Computed values

According to DFT-PBEsol, wurtzite AlN with an In cation site fraction of 25% and every dopant column along c fully occupied (no applied stress or strain, modeled with an Al₃₆In₁₂N₄₈ cell) (remark: the same calculation in r2SCAN+rVV10 missed its lab check) has a k_t² of 5.9 %.
According to DFT (LDA), wurtzite GaN with La on 16.7% of the cation sites ((0001) film at +1% biaxial strain, one quasi-random Ga40La8N48 cell) (remark: not checked against measurements) has a k_t² of 3.5 %.
According to DFT (LDA), wurtzite AlN with 8.33% Ca and 8.33% Zr on the cation sublattice (σ = 0, single SQS configuration, Al₄₀Ca₄Zr₄N₄₈) (remark: the same calculation in r2SCAN+rVV10 missed its lab check) has a k_t² of 11.5 %.
According to DFT-PBEsol, wurtzite GaN with 12.5% Mg and 12.5% Si on the cation sublattice (σ = 0, single SQS configuration, Ga₃₆Mg₆Si₆N₄₈) (remark: not checked against measurements) has a k_t² of 2.1 %.